Simulation summary

LaIr2Ga2 (I4/mmm) | MACE-MPA-0 (machine-learned potential) | atomic volume 19.2 Å3/atom
HfRuIrTl (F-43m) | WC | atomic volume 16.9 Å3/atom
HfNb2Mo (Immm) | vdW-DF3-opt1 | atomic volume 17.8 Å3/atom
TaVC2 (Pmmn) | PBEsol | atomic volume 9.9 Å3/atom